First-principles data

According to DFT-PBEsol, the Sr_Ba defect (site 3 of 3) in orthorhombic SnPd2Ba5 in Fmmm, no. 69 (site fraction 1/20) has a unit-cell edge length a of 12.08 angstrom, a b of 12.03 angstrom, a cell parameter along the c axis of 15.67 angstrom, a mean dopant-site bond length (CN = 3) of 3.266 angstrom and a lattice volume change on a per-atom basis of -0.700 %.

At the DFT-PBEsol level, a substitutional potassium impurity at the rubidium site in vacancy-ordered double perovskite Rb2SnCl6 (1/8 substitution) shows a unit-cell edge length a of 10.08 angstrom, a mean dopant-site bond length (CN = 12) of 3.547 angstrom and a lattice volume change on a per-atom basis of -0.432 %.

At the DFT (r2SCAN) level, the Ga_Si defect in monoclinic SiWO5 in C2/c, no. 15 (site fraction 1/4) shows a unit-cell edge length a of 7.542 angstrom, a b of 7.420 angstrom, a cell parameter along the c axis of 7.380 angstrom, a mean dopant-site bond length (CN = 4) of 1.808 angstrom and a lattice volume change on a per-atom basis of 1.948 %.

At the DFT-PBEsol level, Zn substituting for P in Pu4As3P in Pm-3m (1 in 4) shows a unit-cell edge length a of 5.745 angstrom, a mean dopant-site bond length (CN = 6) of 3.009 angstrom and a lattice volume change on a per-atom basis of 1.422 %.

At the DFT (r2SCAN) level, Pt substituting for Ir in Ir2Ni8Zn in C2/m (1 in 6) shows a unit-cell edge length a of 12.76 angstrom, a b of 3.602 angstrom, a cell parameter along the c axis of 5.686 angstrom, a mean dopant-site bond length (CN = 12) of 2.564 angstrom and a lattice volume change on a per-atom basis of 0.280 %.

At the DFT (r2SCAN) level, the C_P defect (9-fold site) in hexagonal Co6MgP4 in P-6m2, no. 187 (site fraction 1/12) shows a unit-cell edge length a of 6.508 angstrom, a cell parameter along the c axis of 3.266 angstrom, a mean dopant-site bond length (CN = 9) of 2.146 angstrom and a lattice volume change on a per-atom basis of -1.952 %.

At the DFT (r2SCAN) level, the P_Te defect in orthorhombic Zn4S3Te in Amm2, no. 38 (site fraction 1/4) shows a unit-cell edge length a of 3.839 angstrom, a b of 7.854 angstrom, a cell parameter along the c axis of 11.21 angstrom, a mean dopant-site bond length (CN = 4) of 2.291 angstrom and a lattice volume change on a per-atom basis of -2.687 %.

At the DFT (r2SCAN) level, tetragonal W6NbTa in P4/mmm, no. 123 shows a unit-cell edge length a of 4.518 angstrom and a cell parameter along the c axis of 6.389 angstrom.

According to DFT (r2SCAN), PtNi3Si2 in P4mm has a unit-cell edge length a of 3.484 angstrom and a cell parameter along the c axis of 5.935 angstrom.

At the DFT (r2SCAN) level, tetragonal Al2NiIr2MnHf2 in P-4m2, no. 115 shows a unit-cell edge length a of 4.358 angstrom, a cell parameter along the c axis of 6.206 angstrom, a mass density of 12.81 g/cm3, a mean nearest-neighbour distance of 2.661 angstrom and a mean nearest-neighbour (NN) distance of nickel for a coordination number of 8 of 2.692 angstrom.

At the DFT (r2SCAN) level, Pd substituting for Co (site 2 of 2) in RhCo2Ni3Al6 in Amm2 (1 in 4) shows a unit-cell edge length a of 2.918 angstrom, a b of 5.823 angstrom, a cell parameter along the c axis of 17.26 angstrom, a mean dopant-site bond length (CN = 8) of 2.551 angstrom and a lattice volume change on a per-atom basis of 3.042 %.

At the DFT (r2SCAN) level, the Nb_Mg defect in tetragonal Mg2SiO4 in I41/amd, no. 141 (site fraction 1/8) shows a unit-cell edge length a of 5.768 angstrom, a cell parameter along the c axis of 8.146 angstrom, a mean dopant-site bond length (CN = 6) of 2.189 angstrom and a lattice volume change on a per-atom basis of 3.799 %.